Task: estimate the HSE06 ΔSCF on r2SCAN geometries result for a metal with a share of the trapped electrons at interstitial H (charge -1; with two electrons trapped on metals) in amorphous In-Ga-Zn oxide (In:Ga:Zn = 1:3:2) (remark: not checked against measurements; a learned potential made the glass; without the cell's charged background, about 0.2 eV higher per unit of positive charge; some sites include a lasting rearrangement of the glass; most sites are probably less stable than at charge +1).
Answer: Ga 2p BE shift vs. the defect-free film's Ga mean (average of 20 Ga sites) -0.49 eV, Ga 2p CLS (min. of 20 Ga sites, site BE minus average Ga BE in the defect-free film) -1.04 eV, maximum ΔEB(Ga 2p) over 20 Ga-occupied sites, referenced to the mean for Ga in the defect-free film 0.04 eV, Zn 2p BE shift vs. the defect-free film's Zn mean (average of 6 Zn sites) -0.15 eV, Zn 2p CLS (min. of 6 Zn sites, site BE minus average Zn BE in the defect-free film) -0.52 eV and maximum ΔEB(Zn 2p) over 6 Zn-occupied sites, referenced to the mean for Zn in the defect-free film 0.11 eV

Q: What does r2SCAN ΔSCF give for Sc on Ga's site next to interstitial H in wurtzite GaN (P63mc) (charge +1, atom: Ga with 4 N at 1.91 to 2.05 Å, 2.1 Å from the defect) (remark: such values missed their lab check, which had only other elements)?
A: The binding-energy shift of the Ga 2p photoemission peak from its position in the defect-free material is 0.79 eV, the initial-state term of ΔEB(Ga 2p) (defective minus perfect crystal) is 0.82 eV and the screening contribution to the Ga 2p binding-energy shift with respect to the pristine crystal is -0.03 eV.